CsAuF6 [F-43m] by r2SCAN -> density 3.90 g/cm^3, energy above the convex hull of competing phases 26 meV/atom, cohesive energy Ec 2.86 eV per atom
NbNiPt [Imm2] by r2SCAN -> density 13.31 g/cm^3, energy above the convex hull of competing phases 25 meV/atom, cohesive energy Ec 6.10 eV per atom, N(EF) 0.72 per eV per atom
LiNi2CuB2 [P21] by r2SCAN -> density 5.90 g/cm^3, energy above the convex hull of competing phases 42 meV/atom, cohesive energy Ec 4.77 eV per atom, N(EF) 0.27 per eV per atom
NbBr4 [Cc], no spin by r2SCAN+rVV10 -> density 4.83 g/cm^3, cohesive energy Ec 3.55 eV per atom [experiment: NbBr4 (orthorhombic): density = 4.77 g/cm³ (X-ray density)]
Ta2CN2 [R-3m] by r2SCAN+rVV10 -> density 10.67 g/cm^3, cohesive energy Ec 7.60 eV per atom
LiDyPb [F-43m] by r2SCAN -> density 8.67 g/cm^3, N(EF) 0.13 per eV per atom
MgSn [Fm-3m] by r2SCAN -> density 4.52 g/cm^3, cohesive energy Ec 2.35 eV per atom, N(EF) 0.596 per eV per atom
RbTiSe2 [R-3m] by r2SCAN -> density 4.75 g/cm^3, energy above the convex hull of competing phases 64 meV/atom, cohesive energy Ec 4.01 eV per atom, N(EF) 0.32 per eV per atom